Simulation summary

- monoclinic ordered KTe0.5S1.5 (Cc): rev-vdW-DF2 calculated Eg 2.31 eV
- monoclinic AgO3Se (P21/m), (001) in-plane biaxial strain of +3%: HSE06 calculated Eg 2.26 eV
- cubic AgInZr (F-43m): HSEsol (remark: doubtful: the gap is so narrow that the bands may be crossed or inverted) calculated Eg 0.14 eV
- tetragonal As2CuGa3Se2 (P-4m2), 3 GPa: SCAN0 calculated Eg 2.08 eV
- orthorhombic F5HgIn (Cmcm): HSE06 calculated Eg 3.86 eV
- ZrMnCoGe (F-43m), +1.5% biaxial strain in the (001) plane: PBEsol calculated Eg 0.00 eV
- rhombohedral Ba3MgO4 (R-3c): HSE12s calculated Eg 3.57 eV
- monoclinic Ca6S2Se3Te (C2/m): DD-RSH-CAM calculated Eg 3.43 eV
- hexagonal Al3O6Sc (P-6m2), lattice parameters set to ScGa3O6 values: HSE12 calculated Eg 4.73 eV
- orthorhombic AuBi3Cu2Sr6 (Immm): LDA calculated Eg 0.17 eV
- YAu (Cmcm): WC calculated Eg 0.00 eV
- triclinic AlGaSe3TeZn (P1): HSE06 calculated Eg 2.57 eV
- triclinic ordered Si0.5Ge0.5O2 (P1), (100) in-plane biaxial strain of +1%: LDA calculated Eg 4.27 eV
- monoclinic AgSn (P21/m): HSE06 calculated Eg 0.00 eV
- orthorhombic AlBaLi2S4 (I222): HSE06 calculated Eg 0.00 eV
- rhombohedral Mn2O8Sr3 (R-3m): r2SCAN calculated Eg 1.65 eV
- MgMoN2 (P63/mmc): r2SCAN calculated Eg 0.85 eV
- cubic BaInO3 (Pm-3m): HSE06 calculated Eg 0.00 eV
- trigonal silver iodide (AgI) (P-3m1): r2SCAN+rVV10 calculated Eg 1.88 eV [experiment: AgI (cubic): band gap 2.8 eV]
- InSiTe3 (P-31m), -2.4% uniaxial strain along [1-100]: HSE06+D3 calculated Eg 0.99 eV
- orthorhombic LaZn3 (Pmmn): SOGGA calculated Eg 0.00 eV
- tetragonal FeIr3 (P4/mmm): vdW-DF-C09 calculated Eg 0.00 eV
- trigonal Cd3HgS2Te2 (P3m1), +2% uniaxial deformation along [0001], cell otherwise fixed: LDA calculated Eg 0.00 eV
- monoclinic Mg2OS3Zn2 (Cm): evGW@r2SCAN calculated Eg 3.54 eV
- trigonal F2O6P2Zr (P-3m1), +3% equibiaxial strain in (0001), other strain components zero: HSE06+D3(BJ) calculated Eg 5.69 eV
- A15 V3Si (Pm-3n), -3% uniaxial strain along [110]: r2SCAN+D3(BJ)-ATM calculated Eg 0.00 eV [experiment: unstrained V3Si (Pm-3n): band gap 0 eV (a metal, no gap)]
- tetragonal AlAuMg2Te4 (I-42m): HSE06 calculated Eg 2.04 eV
- NiAs-type barium oxide, relaxed from P63/mmc: HSE06 calculated Eg 3.84 eV [experiment: BaO (cubic, Fm-3m): band gap 3.8 eV (300 K)]
- orthorhombic GePb (Imm2), lattice parameters set to SnGe values: HSE03+SOC calculated Eg 0.00 eV
- monoclinic Cu4MgMnS8Si2 (Pm): DD-r2SCANH calculated Eg 2.86 eV
- magnesite (MgCO3) (R-3c), at 5 GPa: HSE06 calculated Eg 7.13 eV
- rhombohedral Li2MgN2Zn (R3m), shear strain of +3% between the [11-20] and [1-100] directions: WC calculated Eg 1.35 eV